First-principles data

According to PET-MAD-S 1.6 (machine-learned potential), the (100) face of monoclinic MoW$_{2}$Nb$_{2}$ (space group C2/m, monoclinic) (12.9 Å film) has a surface energy of 2.8 J/m2.

At the GGA-PBEsol level, the (001) face of monoclinic ordered Hf$_{0.5}$Zr$_{0.5}$O$_{2}$ (space group P2$_{1}$/c, monoclinic) (8.1 Å film) (remark: doubtful: it includes the strain energy of another functional's geometry) shows a surface energy of 1.5 J/m2.

According to GGA-PBEsol, the (010) face of orthorhombic BiTlCl$_{4}$ (space group Cmmm, orthorhombic) (15.2 Å film) has a surface energy of 0.0 J/m2.

According to Stillinger-Weber (force field), the (10$\bar{1}$0) face of α-GaN (5.5 Å film) has a surface energy of 2.1 J/m2.

According to SevenNet-0 (machine-learned potential), the (001) face of monoclinic NiPdSi$_{2}$ (space group P2$_{1}$/m, monoclinic) (11.7 Å film) has a surface energy of 1.0 J/m2.

At the RPBE level, the (100) face of β-Ga$_{2}$O$_{3}$ (6.0 Å film) (remark: doubtful: it includes the strain energy of another functional's geometry) shows a surface energy of 0.3 J/m2.

According to PET-OMat-S (machine-learned potential), the (101) face of tetragonal In$_{2}$Ni (space group I4/mcm, tetragonal) (10.3 Å film) has a surface energy of 0.6 J/m2.

According to WC, the (100) face of orthorhombic Al$_{2}$GaP$_{3}$ (space group Imm2, orthorhombic) (7.7 Å film) (remark: doubtful: it includes the strain energy of another functional's geometry) has a surface energy of 0.9 J/m2.

At the MACE-MPA-0 (machine-learned potential) level, the (100) surface of Mg3Zn2O5 (space group C2/m) (13.0 Å film) shows a surface energy of 2.2 J/m2.

According to DFT-LDA, the (11$\bar{2}$0) face of rhombohedral CrTiC$_{2}$ (space group R$\bar{3}$m, rhombohedral) (7.3 Å film) (remark: doubtful: it includes the strain energy of another functional's geometry) has a surface energy of 3.5 J/m2.

According to MACE-MPA-0 (machine-learned potential), the (001) face of orthorhombic NiTaB$_{2}$ (space group Pnma, orthorhombic) (8.1 Å film) has a surface energy of 2.9 J/m2.

At the DFT-LDA level, the (110) face of osbornite (TiN) (7.5 Å film) (remark: doubtful: it includes the strain energy of another functional's geometry) shows a surface energy of 3.2 J/m2.

According to optB88-vdW, the (11$\bar{2}$0) face of alpha-GeTe (12.5 Å film) (remark: doubtful: it includes the strain energy of another functional's geometry) has a surface energy of 0.3 J/m2.

According to PET-OMat-S (machine-learned potential), the (110) face of orthorhombic ZnFe$_{2}$LiAs$_{2}$ (space group Pmma, orthorhombic) (5.8 Å film) has a surface energy of 1.0 J/m2.

According to GGA-PBE, the (11$\bar{2}$0) face of trigonal ordered Cd$_{0.25}$Zn$_{0.75}$O (space group P3m1, trigonal) (5.0 Å film) has a surface energy of 0.8 J/m2.

According to GGA-PBE, the (001) face of AlScO$_{3}$ perovskite (7.5 Å film) has a surface energy of 1.6 J/m2.

According to MACE-MPA-0 (machine-learned potential), the (110) face of tetragonal FeNi (space group P4/nmm, tetragonal) (7.0 Å film) has a surface energy of 2.5 J/m2.

According to rSCAN, the (111) face of fluorite-type PbF$_{2}$ (6.9 Å film) (remark: doubtful: it includes the strain energy of another functional's geometry) has a surface energy of 0.2 J/m2.

At the PET-OMAD-S (machine-learned potential) level, the (100) surface of TaNbSe8 (space group P422) (12.0 Å film) shows a surface energy of 0.1 J/m2.

At the GGA-PBE level, the (010) face of orthorhombic Sn$_{8}$AuPt (space group C222, orthorhombic) (11.8 Å film) shows a surface energy of 0.3 J/m2.

According to PET-MAD-S 1.6+D3(BJ) (machine-learned potential), the (110) face of nantokite (CuCl) (11.5 Å film) (remark: doubtful: the cells may differ in a second way, such as a distortion that only some of them made, so their differences needn't come from the stated change) has a surface energy of 0.1 J/m2.

According to r²SCAN, the (10-10) surface of hcp Ru (space group P63/mmc) (7.0 Å film) has a surface energy of 3.2 J/m2.

According to WC, the (110) face of B2 AlNi (space group Pm$\bar{3}$m, cubic) (4.0 Å film) (remark: doubtful: it includes the strain energy of another functional's geometry) has a surface energy of 1.8 J/m2.

At the r²SCAN level, the (110) face of monoclinic AlZnIr$_{4}$B$_{4}$ (space group C2/m, monoclinic) (11.3 Å film) shows a surface energy of 2.5 J/m2.

At the r²SCAN level, the (010) face of α-PdBi$_{2}$ (space group C2/m, monoclinic) (4.3 Å film) (remark: doubtful: it includes the strain energy of another functional's geometry) shows a surface energy of 0.6 J/m2.

According to MACE-MPA-0 (machine-learned potential), the (100) surface of CoNiSi4 (space group C2/m) (6.2 Å film) has a surface energy of 1.3 J/m2.

At the GGA-PBE level, the (11$\bar{2}$0) face of 9R-ZnS (5.8 Å film) shows a surface energy of 0.4 J/m2.

At the GGA-PBE level, the (100) face of orthorhombic AgCoV (space group Imm2, orthorhombic) (7.5 Å film) (remark: doubtful) shows a surface energy of 1.8 J/m2.

According to GGA-PBEsol, the (11$\bar{2}$0) face of trigonal Mg$_{3}$P$_{2}$ (space group P$\bar{3}$m1, trigonal) (8.3 Å film) has a surface energy of 0.9 J/m2.

According to GGA-PBE, the (110) surface of antifluorite Na2S (space group Fm-3m) (7.0 Å film) has a surface energy of 0.4 J/m2.

According to GGA-PBE, the (100) face of monoclinic Al$_{4}$CuRu (space group P2$_{1}$/m, monoclinic) (8.2 Å film) (remark: doubtful: it includes the strain energy of another functional's geometry) has a surface energy of 1.5 J/m2.

At the r²SCAN level, the (010) face of monoclinic Mo$_{3}$Nb$_{2}$ (space group C2/m, monoclinic) (13.5 Å film) shows a surface energy of 2.8 J/m2.